{"compound": "NiCuZnGa", "space_group": "F-43m, cubic", "method": "DFT-r2SCAN", "real dielectric function ε1(633 nm)": -3.1, "optical dielectric constant (imaginary part, 633 nm)": 6.3}
{"compound": "Ti4CuGaN2", "space_group": "P-6m2", "method": "DFT-r2SCAN", "real dielectric function ε1(633 nm)": 2.7, "optical dielectric constant (imaginary part, 633 nm)": 19}